First-principles data

formula; symmetry; case; method; density of states at the Fermi energy per conductor atom [states/(eV atom)]
Cu; Fm-3m; free-standing 1.24 nm thick (111) film, 6 atomic layers, with 9 H atoms/nm² adsorbed in an ordered layer on the top face; PBEsol on rescaled r²SCAN geometries; 0.327